First-principles data

According to ωB97M-V/SMD//B3LYP-D4, aqueous-phase Si–H bond scission by H2O with NH3 assistance in the Si model cluster Si(SiH3)2(OH)-H (3 further explicit waters, etchant at 1 mol/L, associative path) (remark: this method missed its lab check; the change with temperature is unreliable; rough, as its top isn't a saddle) has an effective activation Gibbs energy at 80 °C (maximum rise above the lowest preceding minimum, reactants included) of 83.6 kJ mol⁻¹ and a base-10 logarithm of the per-bond Eyring rate in s⁻¹ at 80 °C and an etchant concentration of 1 mol L⁻¹ of 0.5. According to ωB97M-V/SMD//B3LYP-D4, the aqueous cleavage of the Si-C bond of Si(OH)F2-CH2SiH3 (a cluster model of SiC or SiCO) by water (helped by NH3) (3 further explicit waters, etchant at 1 mol/L, associative path) (remark: this method missed its lab check; the change with temperature is unreliable) has an effective activation Gibbs energy at 80 °C (maximum rise above the lowest preceding minimum, reactants included) of 141.7 kJ mol⁻¹ and a base-10 logarithm of the per-bond Eyring rate in s⁻¹ at 80 °C and an etchant concentration of 1 mol L⁻¹ of -8.1. At the ωB97M-V/SMD//B3LYP-D4 level, Ge–Ge bond cleavage by water in the Ge cluster model GeH2(GeH3)-GeH3 in the aqueous phase (1 further explicit water, in pure water, direct path with no adduct) (remark: this method missed its lab check; the change with temperature is unreliable; a lower path may exist; ωB97M-V's barriers for Ge and SiGe are far above those from measured etch rates) shows an effective activation Gibbs energy at 80 °C (maximum rise above the lowest preceding minimum, reactants included) of 198.3 kJ mol⁻¹, a per-bond log10 TST rate (rate in s⁻¹) in water alone at T = 80 °C of -16.5, an effective activation Gibbs energy at 160 °C (maximum rise above the lowest preceding minimum, reactants included) of 208.2 kJ mol⁻¹ and a per-bond log10 TST rate (rate in s⁻¹) in water alone at T = 160 °C of -12.2. According to ωB97M-V/SMD//B3LYP-D4, acetic acid-induced Mo–O scission in MoO2(OH)-OMoO2OH (a cluster mimicking MoO3) in aqueous medium (3 further explicit waters, etchant at 1 mol/L, a path on which the metal first binds the new group) (remark: this method missed its lab check; the change with temperature is unreliable; the metal has fewer neighbors than in many solids, so may react far more easily than its film; the metal may hold too few waters; ωB97M-V's barriers on metals are below measured ones; forms with a further bridge, which can be much lower, were left out) has an effective activation Gibbs energy at 80 °C (maximum rise above the lowest preceding minimum, reactants included) of 44.1 kJ mol⁻¹ and a base-10 logarithm of the per-bond Eyring rate in s⁻¹ at 80 °C and an etchant concentration of 1 mol L⁻¹ of 6.4. According to ωB97M-V/SMD//B3LYP-D4, aqueous-phase scission of the germanium–oxygen bond in Ge(OH)3-OGe(OH)3 (a molecular model for GeO2) by H3PO4 (4 further explicit waters, etchant at 1 mol/L, associative path) (remark: this method missed its lab check; the change with temperature is unreliable) has an effective activation Gibbs energy at 80 °C (maximum rise above the lowest preceding minimum, reactants included) of 48.4 kJ mol⁻¹, a base-10 logarithm of the per-bond Eyring rate in s⁻¹ at 80 °C and an etchant concentration of 1 mol L⁻¹ of 5.7, an effective activation Gibbs energy at 160 °C (maximum rise above the lowest preceding minimum, reactants included) of 69.1 kJ mol⁻¹ and a base-10 logarithm of the per-bond Eyring rate in s⁻¹ at 160 °C and an etchant concentration of 1 mol L⁻¹ of 4.6. At the ωB97M-V/SMD//B3LYP-D4 level, the Si-Si bond of SiF-Si at a corner of an H-terminated ten-atom silicon cluster (a (111) surface model), oxidized by H2O2 in the presence of HCl in water (3 further explicit waters, etchant at 1 mol/L, its parts already together, multistep oxidation) (remark: this method missed its lab check; the change with temperature is unreliable) shows an effective activation Gibbs energy at 80 °C (maximum rise above the lowest preceding minimum, reactants included) of 110.9 kJ mol⁻¹ and a log₁₀(k_TST/s⁻¹) per bond (80 °C, [preassociated etchant] = 1 M) of -3.5. According to ωB97M-V/SMD//B3LYP-D4, aqueous-phase scission of the germanium–silicon bond in Ge(OH)F2-SiH3 (a molecular model for SiGe) by HF (3 further explicit waters, etchant at 1 mol/L, associative path) (remark: this method missed its lab check; the change with temperature is unreliable; ωB97M-V's barriers for Ge and SiGe are far above those from measured etch rates) has an effective activation Gibbs energy at 80 °C (maximum rise above the lowest preceding minimum, reactants included) of 203.6 kJ mol⁻¹ and a base-10 logarithm of the per-bond Eyring rate in s⁻¹ at 80 °C and an etchant concentration of 1 mol L⁻¹ of -17.2. According to ωB97M-V/SMD//B3LYP-D4, the aqueous oxidation of the Al-Sb bond of Al(OH)2(H2O)-SbH2 (a cluster model of AlSb) by H2O2 (3 further explicit waters, etchant at 1 mol/L, multistep oxidation) (remark: this method missed its lab check; the change with temperature is unreliable; the metal has fewer neighbors than in many solids, so may react far more easily than its film; the metal may hold too few waters; ωB97M-V's barriers on metals are below measured ones) has an effective activation Gibbs energy at 80 °C (maximum rise above the lowest preceding minimum, reactants included) of 47.3 kJ mol⁻¹ and a base-10 logarithm of the per-bond Eyring rate in s⁻¹ at 80 °C and an etchant concentration of 1 mol L⁻¹ of 5.9. At the ωB97M-V/SMD//B3LYP-D4 level, the aqueous cleavage of the Zn-O bond of Zn(OH)(H2O)2-OSn(OH)3 (a cluster model of an oxide of In, Ga, Zn or Sn, such as IGZO or ITO) by HF with H3O⁺ (3 further explicit waters, etchant at 1 mol/L, its parts already together, a path on which the metal first binds the new group) (remark: this method missed its lab check; the change with temperature is unreliable; the metal has fewer neighbors than in many solids, so may react far more easily than its film; the metal may hold too few waters; ωB97M-V's barriers on metals are below measured ones; forms with a further bridge, which can be much lower, were left out) shows an effective activation Gibbs energy at 80 °C (maximum rise above the lowest preceding minimum, reactants included) of 46.2 kJ mol⁻¹ and a log₁₀(k_TST/s⁻¹) per bond (80 °C, [preassociated etchant] = 1 M) of 6.0. At the ωB97M-V/SMD//B3LYP-D4 level, acidic Ge–Si hydrolysis (cluster: Ge(SiH3)2(OH)-SiH3, model for: SiGe, etchant: aq. H3O⁺) (3 further explicit waters, etchant at 1 mol/L, direct path with no adduct) (remark: this method missed its lab check; the change with temperature is unreliable; probably too high, as the hydronium must stay beside the bond; ωB97M-V's barriers for Ge and SiGe are far above those from measured etch rates) shows an effective activation Gibbs energy at 80 °C (maximum rise above the lowest preceding minimum, reactants included) of 191.6 kJ mol⁻¹, a base-10 logarithm of the per-bond Eyring rate in s⁻¹ at 80 °C and an etchant concentration of 1 mol L⁻¹ of -15.5, an effective activation Gibbs energy at 160 °C (maximum rise above the lowest preceding minimum, reactants included) of 206.8 kJ mol⁻¹ and a base-10 logarithm of the per-bond Eyring rate in s⁻¹ at 160 °C and an etchant concentration of 1 mol L⁻¹ of -12.0. According to ωB97M-V/SMD//B3LYP-D4, the aqueous cleavage of the Zr-O bond of Zr(OH)3-OZr(OH)3 (a cluster model of ZrO2) by F⁻ (4 further explicit waters, etchant at 1 mol/L, a path on which the metal first binds the new group) (remark: this method missed its lab check; the change with temperature is unreliable; the metal has fewer neighbors than in many solids, so may react far more easily than its film; the metal may hold too few waters; ωB97M-V's barriers on metals are below measured ones; forms with a further bridge, which can be much lower, were left out) has an effective activation Gibbs energy at 80 °C (maximum rise above the lowest preceding minimum, reactants included) of 53.2 kJ mol⁻¹ and a base-10 logarithm of the per-bond Eyring rate in s⁻¹ at 80 °C and an etchant concentration of 1 mol L⁻¹ of 5.0. According to ωB97M-V/SMD//B3LYP-D4, bond-breaking attack by aqueous HF, with H3O⁺ present, on the Zr–O bond of the Zr-silicate model cluster ZrF3–OSi(OH)3 (3 further explicit waters, etchant at 1 mol/L, its parts already together, a path on which the metal first binds the new group) (remark: this method missed its lab check; the change with temperature is unreliable; the metal has fewer neighbors than in many solids, so may react far more easily than its film; the metal may hold too few waters; ωB97M-V's barriers on metals are below measured ones; forms with a further bridge, which can be much lower, were left out) has an effective activation Gibbs energy at 80 °C (maximum rise above the lowest preceding minimum, reactants included) of 27.0 kJ mol⁻¹ and a log₁₀(k_TST/s⁻¹) per bond (80 °C, [preassociated etchant] = 1 M) of 8.9. At the ωB97M-V/SMD//B3LYP-D4 level, the breaking of the silicon-silicon bond in SiH(SiH3)2-SiH3 (a molecular model of silicon) by the OH⁻ ion in water (1 further explicit water, etchant at 1 mol/L, associative path) (remark: this method missed its lab check; the change with temperature is unreliable; with so few waters the barrier may be far off) shows an effective activation Gibbs energy at 80 °C (maximum rise above the lowest preceding minimum, reactants included) of 40.5 kJ mol⁻¹ and a base-10 logarithm of the per-bond Eyring rate in s⁻¹ at 80 °C and an etchant concentration of 1 mol L⁻¹ of 6.9. At the ωB97M-V/SMD//B3LYP-D4 level, the breaking of the silicon-silicon bond in Si(OH)3-SiH2F (a molecular model of silicon) by the OH⁻ ion in water (3 further explicit waters, etchant at 1 mol/L, associative path) (remark: this method missed its lab check; the change with temperature is unreliable) shows an effective activation Gibbs energy at 80 °C (maximum rise above the lowest preceding minimum, reactants included) of 46.6 kJ mol⁻¹ and a base-10 logarithm of the per-bond Eyring rate in s⁻¹ at 80 °C and an etchant concentration of 1 mol L⁻¹ of 6.0. At the ωB97M-V/SMD//B3LYP-D4 level, the rupture of the Si–N linkage of SiF3–NHSi(OH)3 (a molecular model of silicon nitride) on reaction with the F⁻ ion in water (3 further explicit waters, etchant at 1 mol/L, associative path) (remark: this method missed its lab check; the change with temperature is unreliable; ωB97M-V's Si-N barriers are far below those from measured etch rates) shows an effective activation Gibbs energy at 80 °C (maximum rise above the lowest preceding minimum, reactants included) of 53.9 kJ mol⁻¹ and a base-10 logarithm of the per-bond Eyring rate in s⁻¹ at 80 °C and an etchant concentration of 1 mol L⁻¹ of 4.9. According to ωB97M-V/SMD//B3LYP-D4, the splitting of Si(OH)3-OGe(OH)3 (model cluster for the oxide of SiGe) at its Si–O bond with H2F3⁻ as the etchant in aqueous medium (3 further explicit waters, etchant at 1 mol/L, associative path) (remark: this method missed its lab check; the change with temperature is unreliable) has an effective activation Gibbs energy at 80 °C (maximum rise above the lowest preceding minimum, reactants included) of 50.9 kJ mol⁻¹ and a base-10 logarithm of the per-bond Eyring rate in s⁻¹ at 80 °C and an etchant concentration of 1 mol L⁻¹ of 5.3.